First-principles data

Within r2SCAN+U, AgCrO2F2 (P21/m) is found to have an enthalpy of formation of -1.7 eV/atom.
Within DFT-r2SCAN, Mg5Pt4Au intermetallic (P4/mmm) is found to have an enthalpy of formation of -0.8 eV/atom.
Within DFT-r2SCAN, ErMgSn intermetallic (I4/mmm) is found to have an enthalpy of formation of -0.6 eV/atom.
Within r2SCAN+rVV10, K4OSe (P21/c) is found to have an enthalpy of formation of -1.2 eV/atom.